DFT results

With BLYP, we obtain for InGaN2 in P3m1 a bulk modulus B of 119 GPa. Calculations on ordered In0.5Ga0.5Se in P-3m1, No. 164 with PET-OMat-S+D3(BJ) (machine-learned potential) yield a C44 of 8.75 GPa. With PET-OMAD-S (machine-learned potential), we obtain for Sn3GeSi2N8 in Imm2 a lowest zone-center optical phonon frequency (negative if imaginary) of 127.6 cm⁻¹. With MACE-MPA-0 (machine-learned potential), we obtain for PtNiAl3 in P3m1, No. 156 a bulk modulus B of 147 GPa. Calculations on CrW3N4 in R-3m, No. 166 with DFT (PBE) (remark: doubtful) yield an average DOS within approximately ±0.2 eV of the Fermi level of 0.437 states/eV per atom and a maximum local spin moment of 2.686 Bohr magnetons. Calculations on CuPt-ordered Ga0.5Al0.5As in R3m, No. 160 with GW (G₀W₀@PBE) yield a calculated Eg^dir of 1.492 eV. With hybrid DFT (HSE06), we obtain for CaC2-type BaO2 (uniaxially strained by -1% along [100]) a calculated energy gap of 3.75 eV. With DFT (PBEsol), we obtain for TaNO in C2/m (-0.8% biaxial strain in the (001) plane) a me* of 1.07 mₑ.